DFT results

GaAs (space group F$\bar{4}$3m, no. 216), substitutional Fe on the Ga site at the As-core 30° Shockley partial, Burgers vector 1/6⟨112⟩, line along ⟨110⟩, glide plane (111), core structure: glide set, with its core atoms paired along the line, one defect per 16.0 Å of line | dielectric-dependent r²SCAN hybrid on r²SCAN geometries (remark: the same calculation in r2SCAN missed its lab check in Si; includes the potential of a charged line, which depends on the cell) | defect–dislocation binding energy for q = -1, positive for attraction: 0.56 eV
Mo (space group Im-3m), Ti on Mo's site at the 1/2⟨111⟩ screw dislocation, Burgers vector 1/2⟨111⟩, line along ⟨111⟩, one defect per 8.1 Å of line | RPBE on PBEsol geometries (remark: the same calculation in r2SCAN missed its lab check in other metals; only the best place tried, as it's hardly bound or is repelled) | defect–dislocation interaction energy, with attraction counted as positive: 0.03 eV
W (space group Im$\bar{3}$m, no. 229), substitutional Pt (W site) at the 1/2⟨111⟩ dislocation of edge character, 1/2⟨111⟩(110) slip system, dislocation line along ⟨112⟩, one defect every 7.7 Å along the dislocation | r²SCAN on PBEsol geometries (remark: this method missed its lab check) | defect–dislocation interaction energy, with attraction counted as positive: 1.60 eV
Ta (space group Im$\bar{3}$m, no. 229), W_Ta at the 1/2⟨111⟩ screw dislocation, b = 1/2⟨111⟩, line direction ⟨111⟩, defect spacing of 8.5 Å along the line | DFT-PBEsol (remark: the same calculation in r2SCAN missed its lab check; only the best place tried, as it's hardly bound or is repelled) | defect–dislocation interaction energy, with attraction counted as positive: -0.01 eV
Ge (space group Fd-3m), Sb on Ge's site at the 90° Shockley partial, Burgers vector 1/6⟨112⟩, line along ⟨110⟩, glide plane (111), core structure: glide set, with the double-period reconstruction, one defect per 16.1 Å of line | HSE06 on r²SCAN geometries (remark: the same calculation in r2SCAN missed its lab check in Si; an electronic state is unsure) | defect–dislocation binding energy for q = +1, positive for attraction: 0.21 eV
SiC (space group P6$_3$mc, no. 186), Ni_i at the C-terminated core of the 30° Shockley partial of a basal-plane dislocation, 4H polytype, Burgers vector 1/3⟨1-100⟩, line along ⟨11-20⟩, glide plane (0001), core structure: glide set, with its core atoms paired along the line, one defect per 12.3 Å of line | dielectric-dependent r²SCAN hybrid on r²SCAN geometries (remark: the same calculation in r2SCAN missed its lab check in Si; the core shifts or is rebuilt, so it depends on the defects' spacing) | defect–dislocation binding energy for q = 0, positive for attraction: 1.91 eV
GaN (space group P6$_3$mc, no. 186), Al substituting for Ga at a c-type threading screw dislocation (TSD), b = [0001], line direction [0001], lowest-energy core found, one defect every 10.4 Å along the line | DFT-r2SCAN (remark: this method missed its lab check in Si) | defect–dislocation binding energy for q = 0, positive for attraction: 0.08 eV
AlN (space group P6$_3$mc, no. 186), Mg substituting for Al at a c-type threading screw dislocation (TSD), b = [0001], line direction [0001], lowest-energy core found, one defect every 10.0 Å along the line | dielectric-dependent r²SCAN hybrid on r²SCAN geometries (remark: the same calculation in r2SCAN missed its lab check in Si) | defect–dislocation binding energy for q = -1, positive for attraction: 1.96 eV
Cu (space group Fm-3m), V on Cu's site at the 1/2⟨110⟩ 60° dislocation, Burgers vector 1/2⟨110⟩, line along ⟨110⟩, glide plane (111), one defect per 7.6 Å of line | DFT-PBEsol (remark: the same calculation in r2SCAN missed its lab check) | defect–dislocation interaction energy, with attraction counted as positive: 0.12 eV
Rh (space group Fm-3m), Al on Rh's site at the 1/2⟨110⟩ edge dislocation, Burgers vector 1/2⟨110⟩, line along ⟨112⟩, glide plane (111), one defect per 9.3 Å of line | RPBE on PBEsol geometries (remark: the same calculation in r2SCAN missed its lab check in other metals) | defect–dislocation interaction energy, with attraction counted as positive: 0.25 eV
Al (space group Fm$\bar{3}$m, no. 225), H interstitial at the (1/2)⟨110⟩ dislocation of 60° character, 1/2⟨110⟩(111) slip system, dislocation line along ⟨110⟩, one defect every 8.5 Å along the dislocation | RPBE on PBEsol geometries (remark: the same calculation in r2SCAN missed its lab check) | defect–dislocation interaction energy, with attraction counted as positive: 0.16 eV
Co (space group P6$_3$/mmc, no. 194), H in an interstitial site at an edge ⟨a⟩ dislocation on the basal plane, dislocation with 1/3⟨11-20⟩ Burgers vector on the (0001) slip plane, line parallel to ⟨1-100⟩, supercell length 8.7 Å per defect along the line | RPBE (remark: the same calculation in r2SCAN missed its lab check in other metals) | defect–dislocation interaction energy, with attraction counted as positive: 0.05 eV
Si (space group Fd$\bar{3}$m, no. 227), molybdenum interstitial at the Lomer edge dislocation, Burgers vector 1/2⟨110⟩, line along ⟨110⟩, glide plane (001), core structure: 5/7 ring, one defect per 15.4 Å of line | dielectric-dependent r²SCAN hybrid on r²SCAN geometries (remark: the same calculation in r2SCAN missed its lab check; the crystal between the cell's cores is strongly sheared) | defect–dislocation binding energy for q = 0, positive for attraction: 0.75 eV
InP (space group F$\bar{4}$3m, no. 216), Be_In substitutional defect at a 90° Shockley partial with In core, Burgers vector 1/6⟨112⟩, line along ⟨110⟩, glide plane (111), core structure: glide set, with the double-period reconstruction, one defect per 16.7 Å of line | HSE06 on r²SCAN geometries (remark: the same calculation in r2SCAN missed its lab check in Si; includes the potential of a charged line, which depends on the cell) | E$_{bind}$ to the dislocation, positive when bound, E$_F$ at 64% of E$_g$ from the valence band maximum, q$_{core}$ = +1 and q$_{bulk}$ = -1: 0.81 eV | defect–dislocation binding energy for q = -1, positive for attraction: -0.07 eV
Ru (space group P6$_3$/mmc, no. 194), Ru-site Cr at an ⟨a⟩ edge dislocation of the prismatic slip system, b = 1/3⟨11-20⟩, ξ ∥ [0001], gliding on (1$\bar{1}$00), periodic images of the defect 8.5 Å apart along the line | RPBE on PBEsol geometries (remark: the same calculation in r2SCAN missed its lab check in other metals) | defect–dislocation interaction energy, with attraction counted as positive: 0.45 eV
Ir (space group Fm$\bar{3}$m, no. 225), substitutional Ge (Ir site) at the 1/2⟨110⟩ dislocation of edge character, 1/2⟨110⟩(111) slip system, dislocation line along ⟨112⟩, one defect every 9.4 Å along the dislocation | RPBE on PBEsol geometries (remark: the same calculation in r2SCAN missed its lab check in other metals) | defect–dislocation interaction energy, with attraction counted as positive: 0.93 eV
Ni (space group Fm-3m), interstitial F at the 1/2⟨110⟩ edge dislocation, Burgers vector 1/2⟨110⟩, line along ⟨112⟩, glide plane (111), one defect per 8.7 Å of line | r²SCAN on RPBE geometries (remark: this method missed its lab check) | defect–dislocation interaction energy, with attraction counted as positive: 1.75 eV